Computed values

Task: estimate the DFT (r2SCAN) result for GaHg3Na4 (R-3m).
Answer: ρ 7.00 g cm⁻³, E_compound − E_competing phases 38 meV atom⁻¹, cohesive energy per atom 1.27 eV/atom and density of states at the Fermi energy 0.35 per eV per atom

Q: What does DFT (r2SCAN) give for InTi2 (I4/mmm)?
A: The ρ is 6.21 g cm⁻³, the E_compound − E_competing phases is 8 meV atom⁻¹, the cohesive energy per atom is 4.13 eV/atom and the density of states at the Fermi energy is 0.60 per eV per atom.

Task: estimate the DFT-PBE result for AlO6TaZr (Fdd2).
Answer: ρ 5.76 g cm⁻³, E_compound − E_competing phases 49 meV atom⁻¹ and cohesive energy per atom 7.10 eV/atom

Q: What does DFT-PBEsol give for B4CoNp (Pbam)?
A: The ρ is 10.29 g cm⁻³ and the density of states at the Fermi energy is 0.51 per eV per atom.

Q: What does DFT-PBE give for AgAsLi2 (P6_3/mmc)?
A: The ρ is 4.70 g cm⁻³, the E_compound − E_competing phases is -7 meV atom⁻¹, the cohesive energy per atom is 2.67 eV/atom and the density of states at the Fermi energy is 0.06 per eV per atom.

Task: estimate the DFT (r2SCAN) result for GdIr4Sc (F-43m).
Answer: ρ 15.49 g cm⁻³, E_compound − E_competing phases 36 meV atom⁻¹, cohesive energy per atom 6.89 eV/atom and density of states at the Fermi energy 0.50 per eV per atom

Q: What does DFT (r2SCAN) give for plutonium monocarbide (I4/mmm)?
A: The ρ is 13.27 g cm⁻³, the cohesive energy per atom is 5.51 eV/atom and the density of states at the Fermi energy is 1.02 per eV per atom.
Experimentally, PuC (fcc, Fm-3m) has a density of 13.6 g/cm³.

Task: estimate the DFT-PBE result for CrSbSe3 (Pnma).
Answer: ρ 5.61 g cm⁻³, E_compound − E_competing phases -10 meV atom⁻¹ and cohesive energy per atom 3.34 eV/atom